compound	case	functional	remark	result
the aqueous equilibrium [Ce(H2O)8]³⁺ + C3H2O4²⁻ ⇌ [Ce(C3H2O4)(H2O)8]⁺	ligand, in any protonation state: malonate	PBE0-D3(BJ)/SMD//B3LYP-D4 with no outer waters	the same calculation in ωB97M-V/SMD missed its lab check; the method's mean absolute error on like measurements is 8.8 log units	decadic logarithm of the complexation constant at 25 °C 11.0
formation of the neutral complex [Pb(SO<sub>4</sub>)(H<sub>2</sub>O)<sub>3</sub>] from [Pb(H<sub>2</sub>O)<sub>6</sub>]²⁺ and SO<sub>4</sub>²⁻ with release of 3 H<sub>2</sub>O in aqueous solution	ligand, in any protonation state: sulfate	r2SCAN-D4/SMD//B3LYP-D4 with no outer waters	the same calculation in ωB97M-V/SMD missed its lab check; the method's mean absolute error on like measurements is 8.8 log units	decadic logarithm of the complexation constant at 25 °C 12.2
binding of HO<sub>2</sub>⁻ to [Pb(HO<sub>2</sub>)(H<sub>2</sub>O<sub>2</sub>)(OH)(H<sub>2</sub>O)] in water to give [Pb(HO<sub>2</sub>)<sub>3</sub>(H<sub>2</sub>O)]⁻ and H<sub>2</sub>O	ligand, in any protonation state: peroxide	PBE0-D3(BJ)/SMD//B3LYP-D4 with 12 explicit outer waters	the same calculation in ωB97M-V/SMD missed its lab check; the method's mean absolute error on like measurements is 2.2 log units	decadic logarithm of the complexation constant at 25 °C 1.5
aqueous ligand substitution [AlF<sub>3</sub>(H<sub>2</sub>O)<sub>3</sub>] + F⁻ → [AlF<sub>4</sub>(H<sub>2</sub>O)<sub>2</sub>]⁻ + H<sub>2</sub>O	-	PBE0-D3(BJ)/SMD//B3LYP-D4 with 12 explicit outer waters	the same calculation in ωB97M-V/SMD missed its lab check; the method's mean absolute error on like measurements is 2.2 log units	decadic logarithm of the complexation constant at 25 °C 2.6
reaction [Ga(H<sub>2</sub>O)<sub>6</sub>]³⁺ + NO<sub>3</sub>⁻ ⇌ [Ga(NO<sub>3</sub>)(H<sub>2</sub>O)<sub>5</sub>]²⁺ + H<sub>2</sub>O in aqueous solution	ligand, in any protonation state: nitrate	DLPNO-CCSD(T)/CBS//B3LYP-D4 plus ωB97M-V/SMD solvation with no outer waters	the same calculation in ωB97M-V/SMD missed its lab check; the method's mean absolute error on like measurements is 9.5 log units	decadic logarithm of the complexation constant at 25 °C 4.3
the aqueous equilibrium [Sn(NH3)2(H2O)2]²⁺ + NH3 ⇌ [Sn(NH3)3(H2O)2]²⁺	-	LC-ωPBE-D3(BJ)/SMD//B3LYP-D4 with no outer waters	the same calculation in ωB97M-V/SMD missed its lab check; the method's mean absolute error on like measurements is 8.8 log units	decadic logarithm of the complexation constant at 25 °C 3.9
formation of [Ru(C<sub>2</sub>H<sub>6</sub>O<sub>2</sub>)(H<sub>2</sub>O)<sub>4</sub>]³⁺ from [Ru(H<sub>2</sub>O)<sub>6</sub>]³⁺ and C<sub>2</sub>H<sub>6</sub>O<sub>2</sub> in aqueous solution with release of 2 H<sub>2</sub>O	ligand, in any protonation state: ethylene glycol	r2SCAN-D4/SMD//B3LYP-D4 with no outer waters	the same calculation in ωB97M-V/SMD missed its lab check; the method's mean absolute error on like measurements is 8.8 log units	decadic logarithm of the complexation constant at 25 °C 2.0
[Pb(NH<sub>3</sub>)(H<sub>2</sub>O)<sub>5</sub>]²⁺ + NH<sub>3</sub> = [Pb(NH<sub>3</sub>)<sub>2</sub>(H<sub>2</sub>O)<sub>2</sub>]²⁺ + 3 H<sub>2</sub>O (aqueous)	-	PBE0-D3(BJ)/SMD//B3LYP-D4 with 12 explicit outer waters	the same calculation in ωB97M-V/SMD missed its lab check; the method's mean absolute error on like measurements is 2.2 log units	decadic logarithm of the complexation constant at 25 °C 2.2
conversion of [Mn(H<sub>2</sub>O)<sub>6</sub>]²⁺ to the neutral complex [Mn(SO<sub>4</sub>)(H<sub>2</sub>O)<sub>5</sub>] in aqueous solution by uptake of SO<sub>4</sub>²⁻ and loss of H<sub>2</sub>O	ligand, in any protonation state: sulfate	r2SCAN-D4/SMD//B3LYP-D4 with 12 explicit outer waters	the same calculation in ωB97M-V/SMD missed its lab check; the method's mean absolute error on like measurements is 1.9 log units	decadic logarithm of the complexation constant at 25 °C 4.4
[Co(H<sub>2</sub>O)<sub>6</sub>]²⁺ + N<sub>2</sub>H<sub>4</sub> ⇌ [Co(N<sub>2</sub>H<sub>4</sub>)(H<sub>2</sub>O)<sub>5</sub>]²⁺ + H<sub>2</sub>O in water	ligand, in any protonation state: hydrazine	PBE0-D3(BJ)/SMD//B3LYP-D4 with 12 explicit outer waters	the same calculation in ωB97M-V/SMD missed its lab check; the method's mean absolute error on like measurements is 2.2 log units	decadic logarithm of the complexation constant at 25 °C 3.4
[Fe(NH<sub>3</sub>)(H<sub>2</sub>O)<sub>5</sub>]²⁺ + NH<sub>3</sub> ⇌ [Fe(NH<sub>3</sub>)<sub>2</sub>(H<sub>2</sub>O)<sub>4</sub>]²⁺ + H<sub>2</sub>O in water	-	ωB97M-V/SMD//B3LYP-D4 with 12 explicit outer waters	this method missed its lab check; the method's mean absolute error on like measurements is 1.8 log units	decadic logarithm of the complexation constant at 25 °C 2.7; standard reaction Gibbs energy at 25 °C -15.6 kJ mol⁻¹
aqueous complexation of [Y(H<sub>2</sub>O)<sub>8</sub>]³⁺ with the dianion C<sub>3</sub>H<sub>2</sub>O<sub>4</sub>²⁻ yielding [Y(C<sub>3</sub>H<sub>2</sub>O<sub>4</sub>)(H<sub>2</sub>O)<sub>5</sub>]⁺ plus 3 H<sub>2</sub>O	ligand, in any protonation state: malonate	LC-ωPBE-D3(BJ)/SMD//B3LYP-D4 with no outer waters	the same calculation in ωB97M-V/SMD missed its lab check; the method's mean absolute error on like measurements is 8.8 log units	decadic logarithm of the complexation constant at 25 °C 15.9
aqueous complexation of [Au(H<sub>2</sub>O)<sub>4</sub>]³⁺ with the dianion C<sub>2</sub>O<sub>4</sub>²⁻ yielding [Au(C<sub>2</sub>O<sub>4</sub>)(H<sub>2</sub>O)<sub>2</sub>]⁺ plus 2 H<sub>2</sub>O	ligand, in any protonation state: oxalate	LC-ωPBE-D3(BJ)/SMD//B3LYP-D4 with no outer waters	the same calculation in ωB97M-V/SMD missed its lab check; the method's mean absolute error on like measurements is 8.8 log units	decadic logarithm of the complexation constant at 25 °C 40.1
the aqueous equilibrium [Ru(H2O)6]³⁺ + C3H10N2 ⇌ [Ru(C3H10N2)(H2O)4]³⁺ + 2 H2O	ligand, in any protonation state: 1,3-diaminopropane	r2SCAN-D4/SMD//B3LYP-D4 with 12 explicit outer waters	the same calculation in ωB97M-V/SMD missed its lab check; the method's mean absolute error on like measurements is 1.9 log units	decadic logarithm of the complexation constant at 25 °C 21.0
stepwise complex formation reaction [FeF(H<sub>2</sub>O)<sub>5</sub>]²⁺ + F⁻ ⇌ [FeF<sub>2</sub>(H<sub>2</sub>O)<sub>4</sub>]⁺ + H<sub>2</sub>O in aqueous medium	-	PBE0-D3(BJ)/SMD//B3LYP-D4 with 12 explicit outer waters	the same calculation in ωB97M-V/SMD missed its lab check; the method's mean absolute error on like measurements is 2.2 log units	decadic logarithm of the complexation constant at 25 °C 5.9
the aqueous equilibrium [Ba(H2O)9]²⁺ + C6H5O7³⁻ ⇌ [Ba(C6H5O7)(H2O)5]⁻ + 4 H2O	ligand, in any protonation state: citrate	PBE0-D3(BJ)/SMD//B3LYP-D4 with 12 explicit outer waters	the same calculation in ωB97M-V/SMD missed its lab check; the method's mean absolute error on like measurements is 2.2 log units	decadic logarithm of the complexation constant at 25 °C 5.7